DFT results

In4GaPAs4 (R3m, No. 160), +3% biaxial strain parallel to (0001) by PBEsol (remark: doubtful: differences from other cells or methods may come from unequal k-meshes, smearings or other settings; without LO-TO splitting) → top zone-centre optical mode 333 1/cm
Ta2Zr3 (Fmmm, No. 69) by r2SCAN (remark: without LO-TO splitting) → top zone-centre optical mode 146 1/cm
BaSn2Te3 (P-3m1, No. 164) by PET-OMAD-S (machine-learned potential) (remark: without LO-TO splitting) → top zone-centre optical mode 128 1/cm
SiSSe (C2/m, No. 12) by HSE06+D3 (remark: without LO-TO splitting) → top zone-centre optical mode 590 1/cm
Li4CaN2 (I41/amd, No. 141) by PET-OMAD-S (machine-learned potential) (remark: without LO-TO splitting) → top zone-centre optical mode 788 1/cm
TiNbV4 (F-43m, No. 216) by PBEsol (remark: without LO-TO splitting) → top zone-centre optical mode 352 1/cm
Sr2ScTaO6 (P4/mmm, No. 123), at the lattice parameters of Ba2ScTaO6 by HSE06 (remark: without LO-TO splitting) → top zone-centre optical mode 807 1/cm
Zn4Sn3GeN8 (P1, No. 1), pressure: 10 GPa by PBEsol (remark: without LO-TO splitting) → top zone-centre optical mode 736 1/cm
V5Mo2 (I4/mmm, No. 139) by HSE06 (remark: without LO-TO splitting) → top zone-centre optical mode 318 1/cm
MgRuRhSi (F-43m, No. 216) by PBEsol (remark: without LO-TO splitting) → top zone-centre optical mode 367 1/cm
CaFe2Si2 (I4/mmm, No. 139), uniaxial strain ε = +2% along [100] by PBEsol (remark: without LO-TO splitting) → top zone-centre optical mode 419 1/cm
NbNi2Si3 (P-4m2) by HSE06 (remark: without LO-TO splitting) → top zone-centre optical mode 374 1/cm
MgBeZn2S4 (R3m) by PET-OMAD-S (machine-learned potential) (remark: without LO-TO splitting) → top zone-centre optical mode 597 1/cm
AgMgCuS2 (Pccm, No. 49), pressure: 1.5 GPa by r2SCAN (remark: without LO-TO splitting) → top zone-centre optical mode 393 1/cm
CaZrHf2O7 (C2), +2% biaxial strain in the (001) plane by r2SCAN (remark: without LO-TO splitting) → top zone-centre optical mode 824 1/cm
Cs2Li3At5 (C2/m, No. 12), +1.2% biaxial strain parallel to (100) by r2SCAN (remark: without LO-TO splitting) → top zone-centre optical mode 282 1/cm
beta-molybdenum digermanide, +4.5% shear, axes [001] and [100] by WC (remark: without LO-TO splitting) → top zone-centre optical mode 271 1/cm
Ti2VSi3 (Amm2, No. 38), -1.6% biaxial strain parallel to (100) by r2SCAN (remark: without LO-TO splitting) → top zone-centre optical mode 423 1/cm
Al7As2Sb5 (R3m), +2% uniaxial strain along [11-20], other dimensions held by HSE06 (remark: without LO-TO splitting) → top zone-centre optical mode 364 1/cm
Mg4SnZnO6 (P-3m1) by SevenNet-0+D3(BJ) (machine-learned potential) (remark: without LO-TO splitting) → top zone-centre optical mode 614 1/cm
beryllium oxide (Pm-3n, No. 223), pressure: 15 GPa by PBEsol (remark: without LO-TO splitting) → top zone-centre optical mode 1117 1/cm; vs observed: BeO (bromellite, P63mc) at ambient pressure: highest zone-centre phonon = 1097 cm⁻¹ (Raman)
Zr2Pt2Se7Te (P3m1), +1.5% uniaxial strain along [1-100] by r2SCAN+D3(BJ) (remark: without LO-TO splitting) → top zone-centre optical mode 260 1/cm
In4SbPBi2 (I-4), +2% biaxial strain in the (001) plane by r2SCAN (remark: without LO-TO splitting) → top zone-centre optical mode 279 1/cm
PtAlSn (F-43m, No. 216) by r2SCAN (remark: without LO-TO splitting) → top zone-centre optical mode 221 1/cm
MgGa3O (Pm-3m) by r2SCAN (remark: without LO-TO splitting) → top zone-centre optical mode 165 1/cm
Pb4GeSn3 (Cmm2), +3.6% uniaxial strain along [001] by r2SCAN (remark: without LO-TO splitting) → top zone-centre optical mode 187 1/cm
CoNiIr4 (P4/mmm) by MACE-MPA-0 (machine-learned potential) (remark: without LO-TO splitting) → top zone-centre optical mode 231 1/cm
Ba2AuSb (P4/mmm) by AM05 (remark: without LO-TO splitting) → top zone-centre optical mode 116 1/cm
RbLi2SbBr6 (R-3) by r2SCAN (remark: without LO-TO splitting) → top zone-centre optical mode 261 1/cm
Cs2AlH5 (P4/mmm, No. 123) by LDA (remark: without LO-TO splitting) → top zone-centre optical mode 1484 1/cm
Mn2Fe3 (Fmmm, No. 69), pressure: 3 GPa by PBEsol (remark: without LO-TO splitting) → top zone-centre optical mode 327 1/cm
A15 Nb3Rh, under uniaxial strain of +1% in the [110] direction, other dimensions fixed by r2SCAN (remark: without LO-TO splitting) → top zone-centre optical mode 299 1/cm